r2SCAN gives V(P)[0] (site 6 of 6) in Al2GaIn3P6 (Pm) (24 atoms per supercell) (remark: doubtful: two programs disagree under PBEsol) a total spin moment per cell of 1.003 μ_B.
LDA predicts that Cl(O) (site 2 of 3) in α-ZrBaP2O8 (substitution level 1/32) has a total spin moment per cell of 0.958 μ_B and a maximum atom-resolved spin moment of 0.312 μ_B.
MS-PBEl gives N(O) in americium(IV) oxide (Fm-3m) (substitution level 1/16) a total spin moment per cell of 39 μ_B and a maximum atom-resolved spin moment of 5.263 μ_B.
r²SCAN+D3(BJ) gives a neutral P vacancy in B3N2P (C222) (72-atom cell) a total spin moment per cell of 1 μ_B and a maximum atom-resolved spin moment of 0.135 μ_B.
PBEsol predicts that Ti(Mn) in Ni7Mn (Fm-3m) (substitution level 1/4) (remark: doubtful) has a total spin moment per cell of 24.95 μ_B.
r2SCAN gives Cl(Se) in tetragonal copper cadmium germanium selenide (substitution level 1/16) a total spin moment per cell of 1 μ_B and a maximum atom-resolved spin moment of 0.172 μ_B.
r2SCAN gives V(Rb)[0] in ReRb2FCl5 (I4mm) (36 atoms per supercell) a total spin moment per cell of 11 μ_B and a maximum atom-resolved spin moment of 1.485 μ_B.
HSE06 predicts that P(O) (2-fold site) in V2DyK3O8 (P-3m1) (12.5% P substitution) (remark: not the ground state) has a total spin moment per cell of 6 μ_B.
r²SCAN+D3(BJ) predicts that a neutral Zr vacancy in HfZrN2O (I4mm) (25-atom cell) has a total spin moment per cell of 4 μ_B and a maximum atom-resolved spin moment of 0.608 μ_B.
TASK gives Nb(Mo) (site 1 of 2) in MoSrN3 (P1) (substitution level 1/6) a total spin moment per cell of 1 μ_B and a maximum atom-resolved spin moment of 0.297 μ_B.
r2SCAN predicts that Bi substituting for V in TiVO4 (Pmc21) (1 in 4) has a total spin moment per cell of 2 μ_B and a maximum atom-resolved spin moment of 0.710 μ_B.
AK13 predicts that N(O) (2-fold site) in CaP2O4H4 (C2/c) (substitution level 1/16) has a total spin moment per cell of 1 μ_B and a maximum atom-resolved spin moment of 0.577 μ_B.
MN15-L gives W(Hg) in cinnabar (mercury(II) sulfide) (P3_221) (substitution level 1/12) a total spin moment per cell of 2.074 μ_B and a maximum atom-resolved spin moment of 1.966 μ_B.
r²SCAN+rVV10 predicts that W(Ga) in zinc-blende gallium(III) antimonide (F-43m) (substitution level 1/16) (remark: doubtful: a missing or small moment may come from starting with too little spin, or none) has a total spin moment per cell of 1 μ_B and a maximum atom-resolved spin moment of 0.719 μ_B.
r2SCAN gives Tl substituting for Zn (site 4 of 6) in AgZn3GaS5 (P1) (1 in 12) a total spin moment per cell of 1 μ_B and a maximum atom-resolved spin moment of 0.206 μ_B.
DD-r²SCANH gives V(In)[0] (next to 3 As and 1 P) in Ga2In2PAs3 (Pm) (32 atoms per supercell) (remark: doubtful) a total spin moment per cell of 0.249 μ_B and a maximum atom-resolved spin moment of 0.013 μ_B.